Simulation summary

trigonal SiSe2 (silicon(IV) selenide) [P3121], +1% equibiaxial strain in (0001) by RPBE → energy relative to the unstrained cell 1.025 meV/atom, mean in-plane stress, positive in tension 0.397 GPa